DFT results

TMS-functionalized amorphous SiO2 with 2.1 O-TMS groups/nm² and 2.1 OH groups/nm², etch step (*O)3Si(OH) + HF(g) + H2O(g) → (*O)2SiF(OH) + *OH + H2O(g) (HF breaking the Si-O back bond, with H2O as the proton's relay), Si site with initial Si-O bond lengths of 1.60, 1.61, 1.62 and 1.65 Å, cleavage of the 1.61 Å bond, 1.45 nm² surface cell / RPBE//r2SCAN+rVV10 (remark: r2SCAN+rVV10 missed its lab check on barriers; a better way to the gas may need less; a higher saddle may lie on the way; a lower path may exist; one patch of a glass that a learned potential made; one site of one small amorphous model) / overall activation barrier including desorption (largest uphill energy difference from any state to a later one): 1.95 eV